Simulation summary

hybrid DFT (HSE06) gives Sr₂Sn₃O₈(110) (C2/m) (film thickness 11.1 Å) a surface energy γ of 1.02 J m-2.

SevenNet-l3i5 (machine-learned potential) predicts that substitutional H on the O site (HO) (site 3 of 4) in monoclinic Sr₂SiO₄ (1/16 substitution) has a substitution energy E_sub of 5.54 eV.

DFT (r2SCAN) predicts that the (110) surface of TaCu2Al (P4mm) (8.0 Å film) has a density of states within about 0.2 eV of the Fermi energy of 0.554 states/eV per atom.

DFT (PBEsol) gives Fe3As (Pm-3m) a magnetic moment of 1.59 μB/atom.

PET-OMat-S (machine-learned potential) predicts that Sc4TeSe (Cmcm) has a polycrystalline shear wave velocity of 2.783 km/s and an elastic Debye temperature θD of 332.4 K.

DFT (PBEsol) gives a neutral vacancy on the Cs sublattice (VCs) (site 1 of 2) in CsNiF₃ (R3m) (pure-element reservoirs, 30-atom supercell) a formation enthalpy of 4.60 eV.

r2SCAN+D4 gives Ga₇Al₃(110) (C2/m) (film thickness 7.7 Å) a density of states within about 0.2 eV of the Fermi energy of 0.332 states/eV per atom.

HSEsol predicts that the (100) surface of SrCuGaSi2 (I-4m2) (6.4 Å film) (remark: doubtful) has a work function φ of 3.97 eV.